GeSb2Te4, neutral Ge-on-Te antisite (next to 3 Sb) in a sheet, 28-atom cell, from the pure elements by r2SCAN → ΔEf 1.45 eV
PdAl₃ (Pnma, no. 62), Vac_{Al}× (site 2 of 2), 32-atom cell, Pd-rich by HSE06 (remark: doubtful: it includes the strain energy of another functional's geometry) → ΔEf 0.70 eV
Mg₂CdZn₂O₅ (C2, no. 5), Vac_{Zn}×, 30-atom cell, from the pure elements by LDA (remark: doubtful: it includes the strain energy of another functional's geometry) → ΔEf 6.48 eV
Mg₂Pt₅Sb (Pbam, no. 55), Vac_{Mg}×, 32-atom cell, from the pure elements by AM05 (remark: doubtful: it includes the strain energy of another functional's geometry) → ΔEf 2.33 eV
NbW2MoCo8 (P-4m2), neutral Co vacancy (site 2 of 2), 24-atom cell, from the pure elements by r2SCAN → ΔEf 1.80 eV
K₂Pd₃Se₄ (Fddd, no. 70), Pd_{Se}×, 36-atom cell, from the pure elements by r2SCAN+D3(BJ)-ATM → ΔEf 2.26 eV
ZrNbN₂ (P6₃mc, no. 186), Hᵢ×, 32-atom cell, from the pure elements by WC (remark: doubtful: it includes the strain energy of another functional's geometry) → ΔEf 0.96 eV
Mo₂SSe₃ (P3m1, no. 156), Vac_{S}×, 24-atom cell, from the pure elements by PET-OMat-S+D3(BJ) (machine-learned potential) → ΔEf 3.68 eV
Ta₃Ni₂ (I4/mmm, no. 139), Vac_{Ta}× (13-fold site), 25-atom cell, Ta-rich by MS1 (remark: doubtful: it includes the strain energy of another functional's geometry) → ΔEf 3.66 eV
Ba₄SrIn₆ (P6̄m2, no. 187), Vac_{In}× (10-fold site), 33-atom cell, from the pure elements by PBEsol → ΔEf 1.19 eV
YSeF (Pnma), neutral H interstitial, 24-atom cell, from the pure elements by MACE-MPA-0+D3(BJ) (machine-learned potential) → ΔEf 1.08 eV
VAl₄O₇ (Cmcm, no. 63), Va_{O}× (site 3 of 3), 24-atom cell, from the pure elements by r2SCAN → ΔEf 6.43 eV